Simulation summary

[r²SCAN] single-layer NbOI2 sheet with the NbOI2-type lattice, at +2% strain along the halogen-bridged axis with the other axis held, relaxed from a polar start (remark: not checked against measurements): in-plane 2D stress along the metal–oxygen chain direction (positive = tensile) = 0.09 N/m, 2D stress along the halogen-bridged axis, positive if tensile = 1.32 N/m